DFT results

Compound; Symmetry; Case; Theory; Result; measured
Cu2LuScSi2; P-6m2, no. 187; 2 + 2 superlattice; r2SCAN meta-GGA; electronic density of states near the Fermi level (within about 0.4 eV) 0.364 states/eV per atom; -
CrFeGeSi; P4/mmm, no. 123; 2 + 2 superlattice; DFT (PBEsol); "electronic density of states near the Fermi level (within about 0.4 eV) 0.977 states/eV per atom; spin polarisation near the Fermi level -25.49 %; maximum local spin moment 1.988 μB; MAE per atom (> 0 for easy axis) -0.017 meV per atom; magnetocrystalline anisotropy energy per unit volume (positive values favor an easy axis) -0.236 MJ/m³; orbital moment of the most magnetic element 0.004 μB"; -
Au2NiRu; P4mm, no. 99; -; DFT (PBEsol); electronic density of states near the Fermi level (within about 0.4 eV) 1.046 states/eV per atom; -
PtSn4-type IrSn4; -; -; r2SCAN meta-GGA; electronic density of states near the Fermi level (within about 0.4 eV) 0.344 states/eV per atom; -
AuRhTa; I4mm, no. 107; -; r2SCAN meta-GGA; electronic density of states near the Fermi level (within about 0.4 eV) 0.493 states/eV per atom; -
Nb6STe; F4_132, no. 210; 2 + 2 superlattice; r2SCAN meta-GGA; electronic density of states near the Fermi level (within about 0.4 eV) 0.563 states/eV per atom; -
L10 CoNi; -; 1 + 1 superlattice; LDA (VWN); "electronic density of states near the Fermi level (within about 0.4 eV) 1.220 states/eV per atom; spin polarisation near the Fermi level -65.90 %; maximum local spin moment 1.638 μB"; CoNi (Fm-3m): ordered moment 1.8 μB (for Co, neutron diffraction)
RhTa; Pmma, no. 51; -; WC; electronic density of states near the Fermi level (within about 0.4 eV) 0.910 states/eV per atom; -